a single Cu adatom at a close-packed step, with Sn in every second site of its edge, of Cu(100) by transition-state theory on PBEsol with r2SCAN+rVV10's prefactor (remark: the same calculation in r2SCAN+rVV10 missed its lab check on barriers; the adatom is metastable, as it's lower once it enters or rearranges the surface; the added element's arrangement is assumed) => interlayer mass-transport rate per path, hopping mechanism, downward, at 25 °C 0.060 s⁻¹, interlayer mass-transport rate per path, hopping mechanism, downward, at 100 °C 37 s⁻¹, interlayer mass-transport rate per path, hopping mechanism, downward, at 250 °C 57000 s⁻¹, interlayer mass-transport rate per path, hopping mechanism, downward, at 400 °C 3.3e+06 s⁻¹